RuPtO4 (P2_1/c), (010) surface plane, 6.7 Å thick
functional: r2SCAN
WF: 6.27 eV

Zr2N2Te (P63/mmc), (11-20) surface, 5.5 Å film
functional: PBEsol
surface energy: 1.21 J/m2